Simulation summary

We ran revM06 on LaAlS3 (Pm-3m, #221) and found that its cell volume per atom is 20.3 Å³ per atom.

When Au3TeSe3Br (R3m, #160) is calculated with r2SCAN, the cell volume per atom is 28.3 Å³ per atom.